Calculated properties

According to LAK on r²SCAN geometries, a Zn atom (neighbours O at 1.97, 2.07 and 2.08 Å; nearest metal Ga at 2.85 Å; 3.69 Å from the defect) with the most spin in its sphere at an O vacancy holding one H (charge 0; as H on metal; the missing O was bonded to 1 Ga and 3 Zn; nearest metals Ga at 1.7 Å, Zn at 2.0 Å, Zn at 2.8 Å, Zn at 3.1 Å and Ga at 3.5 Å) in amorphous gallium zinc oxide with an atomic Ga:Zn ratio of 1:2 (remark: not checked against measurements; a learned potential made the glass; the structure isn't a minimum in HSE06; it may ionize in a larger cell; the isotropic part lacks core polarization; this form is never the stable one in HSE06) has an isotropic ⁶⁷Zn hyperfine coupling of 720 MHz, a principal ⁶⁷Zn hyperfine value (smallest in size) of 710 MHz, a principal ⁶⁷Zn hyperfine value (middle in size) of 710 MHz and a principal ⁶⁷Zn hyperfine value (largest in size) of 739 MHz.
At the HSE06 on r²SCAN geometries level, a Zn atom (neighbours O at 1.86 and 1.94 Å; H at 1.65 Å; nearest metal Ga at 2.68 Å; 1.58 Å from the defect) at an O vacancy holding one H (charge 0; as H on metal; the missing O was bonded to 1 Ga and 3 Zn; nearest metals Zn at 1.6 Å, Ga at 1.9 Å, Zn at 2.3 Å, Zn at 2.3 Å and Ga at 3.2 Å) in amorphous gallium zinc oxide with an atomic Ga:Zn ratio of 1:5 (remark: not checked against measurements; a learned potential made the glass; it may ionize in a larger cell; the isotropic part lacks core polarization; this form is never the stable one in HSE06) shows an isotropic ⁶⁷Zn hyperfine coupling of -35.5 MHz, a principal ⁶⁷Zn hyperfine value (smallest in size) of -28.2 MHz, a principal ⁶⁷Zn hyperfine value (middle in size) of -34.5 MHz and a principal ⁶⁷Zn hyperfine value (largest in size) of -43.8 MHz.